* monoclinic MgSiO<sub>4</sub>H<sub>2</sub> [Pm]: r2SCAN net magnetization 0.00 μB/atom